Computed values

Q: What does PBEsol give for MoWO5 (space group Amm2, orthorhombic) (on the lattice of TiWO5)?
A: The mean distance to the nearest neighbour is 1.891 Å and the mean distance from the Mo site to its 5 nearest neighbours is 1.919 Å.

Task: estimate the PBE result for Nb5CN4 (space group R-3m) (on the lattice of Hf5CN4).
Answer: mean distance to the nearest neighbour 2.253 Å and mean distance from the Nb site to its 6 nearest neighbours 2.281 Å

Q: What does PBE give for a 2D slab of ordered TiSe1.5S0.5 (+1.5% biaxial strain in its plane)?
A: The mean distance to the nearest neighbour is 2.511 Å, the height between the outermost atoms is 3.245 Å, the shortest distance from Ti to its first shell of neighbours is 2.430 Å and the longest distance from Ti to its first shell of neighbours is 2.653 Å.

Task: estimate the PBE result for a 2D slab of Sb3InSe2Te4 (+1.5% uniaxial strain in its plane, at right angles to a shortest lattice vector, other dimensions held).
Answer: mean distance to the nearest neighbour 2.917 Å, height between the outermost atoms 6.966 Å, shortest distance from Sb to its first shell of neighbours 2.880 Å and longest distance from Sb to its first shell of neighbours 3.243 Å

Q: What does PBE give for ZnSnAs2 (space group P-4m2) (on the lattice of ZnSnP2)?
A: The mean distance to the nearest neighbour is 2.428 Å and the mean distance from the As site to its 4 nearest neighbours is 2.474 Å.

Task: estimate the PBE result for TiTaMo2 (space group P4/mmm, tetragonal) (on the lattice of TiTaRu2).
Answer: mean distance to the nearest neighbour 2.701 Å and mean distance from the Mo site to its 14 nearest neighbours 2.887 Å

Task: estimate the PBEsol result for fluorite-type CoSi2 (space group Fm-3m) (+3% biaxial strain in the (001) plane, other dimensions held).
Answer: mean distance to the nearest neighbour 2.353 Å, shortest distance from Si to its first shell of neighbours 2.353 Å and longest distance from Si to its first shell of neighbours 2.353 Å

Task: estimate the rev-vdW-DF2 result for BaSiS2F2 (space group Pmn2_1, orthorhombic) (on the lattice of PbSiS2F2).
Answer: mean distance to the nearest neighbour 2.026 Å and mean distance from the Ba site to its 7 nearest neighbours 2.949 Å